{"compound": "α-quartz SiO2", "space_group": "P3221", "method": "PBE", "energy relative to the C2221 structure [meV/atom]": 6.13}
{"compound": "cubic BaTiO3", "space_group": "Pm-3m", "method": "LAK", "remark": "doubtful: it includes the strain energy of another functional's geometry", "energy relative to the C2221 structure [meV/atom]": 5.92}